* IIn2Na7O10 (C2/m, #12): DFT (r2SCAN) volume 12 A^3/atom
* GeSe3 (P1): r2SCAN+rVV10 volume 27 A^3/atom
* AsBi2Ca2ClO12P2 (P1, #1): DFT (r2SCAN) volume 15 A^3/atom
* ZnGa2TiO6 (C2/m), no spin: DFT (r2SCAN) volume 11 A^3/atom
* Ba3P4W (Pnma, #62): DFT (r2SCAN) volume 30 A^3/atom
* Cu3TaO4 (C2/c): DFT (r2SCAN) volume 13 A^3/atom
* L12 GeNi3: DFT (r2SCAN) volume 11 A^3/atom
* BiO5SiTi (P-1, #2): r2SCAN+U+rVV10 volume 13 A^3/atom